Zr2AgAl in P4/mmm was studied in DFT-HSE06, where its incompressibility equals 109 GPa.

Within PET-OMat-S (machine-learned potential), monoclinic Zn5Ge in C2/m is found to have an incompressibility of 62 GPa.